{"formula": "(001)-oriented polar orthorhombic ZrO2 (space group Pca2_1) between short-circuited (110)-oriented tungsten electrodes", "case": "8 cation planes thick, bcc W strained to fit the film, abrupt single-domain model, polarization counted from cubic fluorite, with 1/2 O removed and 1/2 F added for each outermost cation at its top interface, polarized away from the top interface, at the interface that the polarization points away from", "xc": "r2SCAN+rVV10", "remark": "not checked against measurements", "areal density of Zr(film)–W(electrode) contacts [per nm²]": 22.5, "shortest distance from a film zirconium atom to an electrode tungsten atom [angstrom]": 2.96, "average Zr(film)–W(electrode) bond length [angstrom]": 3.49}